DFT results

At the DFT-PBEsol level, a V_Zr[0] center (site 3 of 3) in rhombohedral NbZr3HfN5 (R3m, No. 160) (30-atom supercell) shows a density of states within about 0.4 eV of the Fermi level of 0.324 states/eV per atom.
According to BEEF-vdW, tetragonal BiSn4Ga2As (I-4, No. 82) has a density of states within about 0.4 eV of the Fermi level of 0.174 states/eV per atom and an energy of mixing from GaSn2Bi and GaSn2As in the I-42d structure of 11.59 meV/atom.
According to vdW-DF3-opt1, a Se_S center in rhombohedral V2CS2 (R-3m, No. 166) (1 in every 14 substituted) has a density of states within about 0.4 eV of the Fermi level of 0.376 states/eV per atom.
At the DFT-HSE06 level, a Ni_Pt center (11-fold site) in trigonal Pt2Si (P31m, No. 157) (1 in every 18 substituted) shows a density of states within about 0.4 eV of the Fermi level of 0.143 states/eV per atom.
According to r2SCAN+SOC, a V_Ba[0] center (5-fold site) in rhombohedral GaAg2Ba4 (R-3m, No. 166) (28-atom supercell) has a density of states within about 0.4 eV of the Fermi level of 0.796 states/eV per atom.
According to HISS, tetragonal Pd9MnHf2 (P4/mmm, No. 123) has a density of states within about 0.4 eV of the Fermi level of 0.208 states/eV per atom, a spin polarisation near the Fermi level of -3.72 % and a largest spin moment on one atom of 4.611 μB.
At the r2SCAN+rVV10+SOC level, a V_Sn[0] center in trigonal Sn2Al3RuY3 (P31m, No. 157) (27-atom supercell) shows a density of states within about 0.4 eV of the Fermi level of 0.370 states/eV per atom.
At the r2SCAN+SOC level, a V_As[0] center in monoclinic GaB2As2Sb (Cm, No. 8) (30-atom supercell) (remark: doubtful: a label or description may not fit the structure that was computed) shows a density of states within about 0.4 eV of the Fermi level of 0.142 states/eV per atom.
At the DFT-PBEsol level, A15 IrV3 shows a density of states within about 0.4 eV of the Fermi level of 0.810 states/eV per atom.
At the DFT-r2SCAN level, a Pb_Si center in hexagonal Rh6LaSi3Sb (P-6m2, No. 187) (1 in every 9 substituted) shows a density of states within about 0.4 eV of the Fermi level of 0.407 states/eV per atom.
At the OFR2 level, a Mn_Sb center (site 3 of 3) in delta-Sb2Te (1 in every 24 substituted) shows a density of states within about 0.4 eV of the Fermi level of 0.227 states/eV per atom, a spin polarisation near the Fermi level of 20.81 %, a net spin moment of the cell of 4.397 μB and a largest spin moment on one atom of 4.048 μB.
According to DFT-HSE06, hexagonal Fe2Mn3Ge3 (P6_3/mcm, No. 193) has a density of states within about 0.4 eV of the Fermi level of 0.269 states/eV per atom, a spin polarisation near the Fermi level of -27.08 % and a largest spin moment on one atom of 3.689 μB.
At the rev-vdW-DF2 level, Ti2VS4Te2 (C2/m) shows a density of states within about 0.4 eV of the Fermi level of 0.590 states/eV per atom, a spin polarisation near the Fermi level of 16.44 % and a largest spin moment on one atom of 1.390 μB.
At the DFT (LDA) level, a Mn_Ni center (next to 6 Te) in trigonal Ni2SbTe3 (P-3m1, No. 164) (1 in every 12 substituted) shows a density of states within about 0.4 eV of the Fermi level of 0.527 states/eV per atom, a spin polarisation near the Fermi level of 2.20 %, a net spin moment of the cell of 3.773 μB and a largest spin moment on one atom of 4.004 μB.
At the r2SCAN+rVV10 level, a Ni_Ag center (next to 6 Al and 3 Y) in trigonal AlAgY (P31m, No. 157) (1 in every 9 substituted) shows a density of states within about 0.4 eV of the Fermi level of 0.561 states/eV per atom.
At the DFT (LDA) level, monoclinic Ta3TiZrSi4 (P2_1, No. 4) shows a density of states within about 0.4 eV of the Fermi level of 0.410 states/eV per atom.